Calculated properties

Task: estimate the DFT (PBEsol) result for tetragonal FeCoNiAl (110) in P4mm (6.1 Å thick).
Answer: mean NN distance 2.387 Å, distance between the top and bottom atomic planes of the slab 4.355 Å and shortest interatomic distance 2.311 Å

Q: What does rev-vdW-DF2 give for a two-dimensional (2D) nanosheet of orthorhombic GeSe (2-layer slab)?
A: The mean NN distance is 2.560 Å, the vertical height h between the lowest and highest atoms is 8.148 Å and the mean layer spacing is 5.516 Å.

Q: What does DFT (r2SCAN) give for the (11-20) surface of InAlPSb in R3m (4.3 Å film)?
A: The mean NN distance is 2.434 Å, the distance between the top and bottom atomic planes of the slab is 2.897 Å and the shortest interatomic distance is 2.314 Å.

Task: estimate the DFT (PBE) result for the (100) surface of Al3N2As in Imm2 (6.6 Å film).
Answer: mean NN distance 1.947 Å, distance between the top and bottom atomic planes of the slab 6.488 Å and shortest interatomic distance 1.816 Å

Task: estimate the DFT (PBEsol) result for monoclinic Sc4InN5 (100) in C2/m (9.2 Å thick).
Answer: mean NN distance 2.074 Å, distance between the top and bottom atomic planes of the slab 7.913 Å and shortest interatomic distance 2.000 Å

Q: What does DFT (PBE) give for orthorhombic Pd2InSb (100) in Pmma (10.5 Å thick)?
A: The mean NN distance is 2.709 Å, the distance between the top and bottom atomic planes of the slab is 8.129 Å and the shortest interatomic distance is 2.640 Å.

Q: What does DFT (PBE) give for the (001) surface of C49 HfSi2 in Cmcm (3.7 Å film)?
A: The mean NN distance is 2.500 Å, the distance between the top and bottom atomic planes of the slab is 2.160 Å and the shortest interatomic distance is 2.370 Å.

Q: What does DFT (PBE) give for a (110) slab of herzenbergite (SnS) (7.6 Å thick)?
A: The mean NN distance is 2.597 Å, the distance between the top and bottom atomic planes of the slab is 6.481 Å and the shortest interatomic distance is 2.547 Å.